Computed values

compound, symmetry, case, theory, remark, result
gaseous BrO2, -, name: bromine dioxide, ωB97X-D3(BJ), -, center–ligand internuclear distance R(Br–O) 1.626 Å; O–Br–O angle 113 °
amorphous TiO2 with 4.1 OH per nm², -, "reaction O-H* + MoCp2H2 → O-MoH(C5H5)2* + H2 (MoCp2H2 = bis(cyclopentadienyl)dihydridomolybdenum), 1.46 nm² cell, gas at 10 Pa", transition-state theory on rev-vdW-DF2//r²SCAN+rVV10, this method missed its lab check on sticking probabilities; one patch of a glass that a learned potential made, "log10 of the site-normalised net rate (s⁻¹) at 150 °C, parallel reactions not considered -2.2; log10 of the site-normalised net rate (s⁻¹) at 250 °C, parallel reactions not considered -1.5; log10 of the site-normalised net rate (s⁻¹) at 350 °C, parallel reactions not considered -1.1; log10 of the site-normalised net rate (s⁻¹) at 450 °C, parallel reactions not considered -0.9"
non-crystalline La₂Si₂O₇, -, "reaction La-O + HF → La-F + H-O of one molecule with one La-O bond, one representative scissile bond (2.45 Å), attacked La centre bound to 7 O, leaving-group O bound to 1 Si and 2 La at 97° and 145° to the scissile bond", r²SCAN on r²SCAN+rVV10 geometries, the same calculation in r2SCAN+rVV10 missed its lab check on reaction energies; a learned potential made the glass; other bonds change too; the search is unsure in glasses with a metal; the molecule falls apart with no barrier, product-state energy with the free molecule plus empty glass as the zero of energy (negative = more stable) -0.62 eV
amorphous In-Ga-Zn oxide (In:Ga:Zn = 3:1:1), -, "O atom (neighbours Ga at 1.83 Å (which has 4 O), Ga at 1.89 Å (5 O), Zn at 1.97 Å (5 O)), defect-free, quenched sample 4, 1 eV broadening, energy scale calibrated to ZnO's measured peak", r²SCAN with half a core hole, such values missed their lab check; a learned potential made the glass, "rising-edge energy at 0.25 Mb in the O K-edge absorption spectrum 533.06 eV; E_centroid (O K-edge XAS, 528–548 eV) 539.12 eV; O K-edge absorption peak energy (single peak) 538.0 eV"
gas-phase dissociative ionization e⁻ + Hf(OEt) → Hf⁺ + OEt + 2 e⁻, -, -, CCSD(T)//ωB97X-D3(BJ), not checked against measurements; an atom's spin-orbit lowering may be too small; a structure keeps a stray imaginary mode, thermodynamic threshold (T = 0 K) 11.77 eV
hydroxylated MgO(111) with 1.1 of its 13.1 bridging OH groups per nm² replaced by Cl, -, 0.92 nm² slab cell, r²SCAN+rVV10, -, valence band maximum of the slab's upper half relative to vacuum -4.76 eV; conduction band edge of the slab's upper half on the absolute (vacuum) scale -0.69 eV
gaseous Y(NH2)3, -, name: triamidoyttrium, binary-encounter-Bethe (BEB) theory on Hartree-Fock orbitals with an ωB97M-V threshold, not checked against measurements; Hartree-Fock's electronic state may differ from DFT's, total electron ionization (EI) cross-section maximum 12.6 Å²; incident electron energy at maximum ionization cross section 75 eV
ferroelectric LiNbO₃, -, molybdenum replacing lithium, DD-RSH-CAM, -, "nearest-neighbour Mo–O distance, charge state -1 2.12 Å; off-center distance of the Mo dopant, charge state -1 0.43 Å"
dissociation of adsorbed CH₃CH₂CHCH₂ into adsorbed CH₃CHCHCH₂ and H on Ru(0001), -, -, rev-vdW-DF2, -, "stretched C-H bond length in the TS geometry (bond breaking) 1.43 Å; abs(ν_imag) at the TS, rigid slab 735 1/cm; net adsorbate charge at the transition state from Bader analysis -0.25 e; zero-point energy correction to the forward activation energy -0.10 eV"
the reaction Ni(CH3CH(CH2)NCHCHNCH(CH3)CH3)* → Ni* + CH3CH(CH2)NCHCHNCH(CH3)CH3* on Ni-terminated δ-Ni2Si(100) (axes b < a < c), -, -, rev-vdW-DF2, this method puts whole depositions too far uphill, "surface reaction energy ΔE, each adsorbate in its own cell 0.19 eV"
wurtzite Al₀.₆₇Sc₀.₃₃N(0001) sandwiched between short-circuited Zr(0001) electrodes, -, "8-cation-layer film, minority cations ordered in zigzag chains, hcp-Zr electrodes strained to the film lattice, monodomain", LDA on r²SCAN+rVV10 geometries, the same calculation in r2SCAN+rVV10 missed its lab check; an interface reacted; a band edge may be pinned at the Fermi level; includes any change in the interface's bonding, change in electron barrier height on polarisation reversal (pointing away from the electrode minus towards it) -0.06 eV
surface reaction MoI* + H* → Mo* + HI* on the Si-terminated Mo₃Si(110) surface, -, -, harmonic transition-state theory on r²SCAN+rVV10//rev-vdW-DF2, "the same calculation in rev-vdW-DF2 missed its lab check on barriers; probably too high; no saddle, and the path may rise further", "log10 of the forward rate constant in s⁻¹ at 200 °C, per site at unit coverages -6.6; log10 of the forward rate constant in s⁻¹ at 300 °C, per site at unit coverages -2.9; log10 of the forward rate constant in s⁻¹ at 400 °C, per site at unit coverages -0.2; log10 of the site-normalized backward rate constant in s⁻¹ at unit coverages, 300 °C 12.6"
Si(110) with a single fluorine atom chemisorbed on each first-layer silicon atom, -, "etch step (*Si)(*SiF)SiF2 + HF(g) → (*SiF)SiF3 + *SiH (HF breaking the Si-Si back bond; once the site has reacted with 1 F2), A_cell = 1.25 nm²", HSE06-D3(BJ)//r²SCAN+rVV10 with a ωB97M-V cluster correction, r2SCAN+rVV10 missed its lab check on barriers, energy barrier from the adsorbed reactants to the transition state 1.34 eV; ETS (relative to separated reactants) 1.07 eV; reverse barrier height 3.11 eV
oxygen vacancy in amorphous In–Ga–Zn–O (In:Ga:Zn = 1:3:6), -, "154-atom cell, configuration 8", HSE06 + transition-state theory with r²SCAN prefactors, a learned potential made the glass; not checked against measurements, "activation energy of the defect diffusion coefficient, charge +2, 100–400 °C 1.10 eV; Arrhenius pre-exponential of the diffusivity as log10(D0 in cm²/s), q = +2, T = 100–400 °C -1.5"
"OH- and NH-terminated β-Si₃N₄(0001) (6.0 OH/nm², 6.0 NH/nm²)", -, "reaction O-[C4H12NSi]* + MoO2Cl2 → O-MoOCl2(O[C4H12NSi])* at a full inhibitor layer of bis(dimethylamino)dimethylsilane (bound by SiMe2(NMe2)2 + H* → SiC4H12N* + C2H7N; 2.0 per nm²), less one molecule per cell,, supercell area 1.50 nm², p_gas = 10 Pa", transition-state theory on r²SCAN+rVV10, "not checked against measurements; the product can fall back, so it assumes a further step that takes 1 s; the slab has a lower form; with estimated vibrations", "log10 of the site-normalised net rate (s⁻¹) at 250 °C, parallel reactions not considered -13.5; log10 of the site-normalised net rate (s⁻¹) at 400 °C, parallel reactions not considered -10.5; log10 of the site-normalised net rate (s⁻¹) at 550 °C, parallel reactions not considered -10.0"
wurtzite OZn, -, "silver replacing zinc, charge +1, spin 1, about Cs symmetry, nucleus: Zn with 4 O at 1.95 to 2.03 Å, 3.24 Å from the atom with the most spin", PBEsol on HSE06 geometries, the isotropic part lacks core polarization, ⁶⁷Zn isotropic hyperfine interaction A_iso -3.84 MHz; axial hyperfine parameter b(⁶⁷Zn) (where A∥ = a + 2b) 0.54 MHz
Σ99(771)[11̄0] symmetric tilt GB in fcc Ir, -, -, r²SCAN, not checked against measurements; the cut leaves faces that lie above the crystal's plain ones, work of separation into two free surfaces 5.19 J m⁻²
gaseous SeCl2, -, name: selenium dichloride, ωB97X-D3(BJ), -, vibrational zero-point energy 0.065 eV
PRhTa, "Pnma, No. 62", "at the r2SCAN equilibrium geometry, lattice constants ordered b < a < c", r²SCAN + SOC + Boltzmann transport with a constant mean free path, not checked against measurements, "orbital magnetoresistance with the field perpendicular to the current (three-axis average, field × mean free path = 100 T nm) 3.2 %; orbital magnetoresistance with the field perpendicular to the current (three-axis average, field × mean free path = 1000 T nm) 71 %; orbital magnetoresistance with field parallel to current (average of three axes, B times mean free path = 100 T nm) 1.5 %; orbital magnetoresistance with field parallel to current (average of three axes, B times mean free path = 1000 T nm) 29 %"
Hg₄Ni, "Im3̄m, No. 229", relaxed using the r2SCAN functional, HSE, -, ρ₀λ figure of merit in the constant-mean-free-path approximation 22.8 ×10⁻¹⁶ Ω m²
oxygen vacancy in amorphous In–Zn–O (In:Zn = 1:1), -, "162-atom cell, configuration 7", HSE06 (relaxed in HSE06) + transition-state theory with r²SCAN prefactors, a learned potential made the glass; not checked against measurements; corrected for the glass's own relaxation, "activation energy of the defect diffusion coefficient, charge +2, 100–400 °C 1.35 eV; Arrhenius pre-exponential of the diffusivity as log10(D0 in cm²/s), q = +2, T = 100–400 °C -1.4"
wz-AlN with a cation-site In concentration of 50%, -, "cell and ions relaxed to zero stress, single Al₂₄In₂₄N₄₈ SQS cell", r²SCAN+rVV10, -, static dielectric tensor component ε11 = ε22 at constant strain (3 ∥ c) 9.82; clamped static relative permittivity along the c axis 11.20
clean monoclinic HfO₂(1̄11) surface, -, "C atom (bonded to 2 H, C and Zn, and to Hf of the surface) of intact adsorbed ZnEt2, adsorbed at an areal density of 0.76/nm²", PBEsol ΔSCF on r²SCAN+rVV10 geometries, "its lab check passed, but had no case like this", "C 1s binding energy (referenced to the vacuum level of the adsorbate-free surface, calibrated to one measured line) 288.81 eV"
Si₂Ta, "P6₂22, No. 180", "randomly located oxygen interstitial defects (O_i), concentration of 3.2 per 100 host sites", GGA-PBEsol, the interstitials may not be on their most stable site, N(EF) 0.34 states/(eV atom)
the aqueous cleavage of the Si-Sb bond of SiH2(OH)-SbH2 (a cluster model of antimony-doped silicon) by OH⁻, -, "3 further explicit waters, etchant at 1 mol/L, associative path", ωB97M-V/SMD//B3LYP-D4, this method missed its lab check, Gibbs free energy barrier at 25 °C (largest rise from the reactants or any preceding minimum) 52.1 kJ/mol; common logarithm of the transition-state theory (TST) rate per bond per second in 1 molar etchant at 25 °C 3.7; log_10 of the per-bond second-order Eyring rate constant (M⁻¹ s⁻¹) at 25 °C in the dilute limit 5.7
gaseous ZnH(iPr), -, name: hydrido(isopropyl)zinc, ωB97M-V without VV10//ωB97X-D3(BJ), -, total dipole moment 0.54 D
gaseous Fe(dmamp)2, -, dmamp: 1-dimethylamino-2-methyl-2-propoxo, ωB97M-V//PBE0-D3(BJ), a ground state's spin is unsure, triplet energy relative to the quintet 12.9 kJ/mol; energy of the broken-symmetry singlet relative to the quintet 64.3 kJ/mol
amorphous In-Ga-Zn oxide (In:Ga:Zn = 4:2:3), -, "O atom (neighbours In at 2.10 Å (which has 5 O), In at 2.18 Å (5 O), In at 2.18 Å (5 O), In at 2.52 Å (6 O); 2.43 Å from the defect) at an O vacancy holding two H (charge 0; as two H on metals; the missing O was bonded to 3 In; nearest metals In at 1.9 Å, In at 2.2 Å, In at 2.3 Å, Zn at 2.9 Å and Zn at 3.2 Å)", HSE06 on r²SCAN geometries, such values missed their lab check; a learned potential made the glass, oxygen-17 quadrupolar coupling C_Q 2.37 MHz; EFG tensor asymmetry 0.68
single Ru atom on freestanding 1T-HfSe₂ monolayer with two Se vacancies at nearest sites on opposite faces, -, where the adatom comes to rest, r²SCAN+rVV10, -, Bader charge of Ru -1.13 e; Ru magnetic moment (Hirshfeld) 0.00 μB; net spin moment 0 μB; distance of closest approach between Ru and Hf atoms 2.48 Å
P-doped amorphous SiO2 (PSG) with eight Si atoms for every P atom (simulation cell Si₃₂P₄O₇₄), -, "one Cl2 molecule, static structure, most stable location in one simulation box, center-to-nearest-atom distance in undisturbed glass: 2.89 Å, shortest contact: Cl···O 3.06 Å", r²SCAN+rVV10, the glass is a bond-switching model, Bader charge q_mol of the molecule 0.01 e; molecular bond length 1.976 Å; largest atomic displacement u_max (glass atoms only) 0.16 Å; E_strain (glass) 0.05 eV
B substituting for Si at the coincidence interface of C54 TiSi2(001) with two sheets of graphene, -, "substituting on the most open Si site, one solute atom per 0.59 nm², matched at 1:4 surface cells, rotated by 0.1°, graphene strained by -2.8% and -3.4%, with a the shortest axis and c the longest", r²SCAN+rVV10, "not checked against measurements; an idealized interface, with no sites tried inside the graphene; the solute relaxes over 1 Å off that site", segregation energy relative to a substitutional site in bulk TiSi₂ (negative = favorable segregation) -1.11 eV
the reaction AlHF* → AlH* + F* on Al/Ni-terminated NiAl(110), -, -, optB88-vdW//rev-vdW-DF2, this method puts whole depositions too far uphill, "surface reaction energy ΔE, each adsorbate in its own cell 0.72 eV"